DFT results

CH3C(C)C(C)CH3* on Ru(10-11) / RPBE//rev-vdW-DF2 (remark: the same calculation in rev-vdW-DF2 missed its lab check) / formation energy relative to CH4(g) and H2(g) 5.70 eV
F_i in amorphous InGaZnO4 generated with a cooling rate of 3 K/ps, fluoride site at q = -1, bond lengths F–Zn 1.96 and 2.02 Å, F–Ga 2.28 Å, EF at the CBM, relative to ½F2 / DD-PBE0 (remark: a learned potential made the glass; not checked against measurements; one site in one model; includes a lasting rearrangement of the glass) / energy required to form the defect in charge state -1 -3.05 eV
SiCl3* on Ir(111) / optB88-vdW//rev-vdW-DF2 (remark: the same calculation in rev-vdW-DF2 missed its lab check) / formation energy relative to HCl(g), SiH4(g) and H2(g) -4.28 eV
CCCHO* on Mo(111) / rev-vdW-DF2 (remark: this method missed its lab check) / formation energy relative to CH4(g), H2O(g) and H2(g) 2.17 eV
CH2CHCHCH2O adsorbed on Rh(111) / rev-vdW-DF2 (remark: this method missed its lab check) / formation energy relative to CH4(g), H2O(g) and H2(g) 3.26 eV
Al(CH3CH(CH2)CH3)Cl adsorbed on Al-terminated γ-TiAl(110) / rev-vdW-DF2 (remark: this method missed its lab check) / ΔE_form (ref. Al(s), CH4(g), HCl(g), H2(g)) 0.03 eV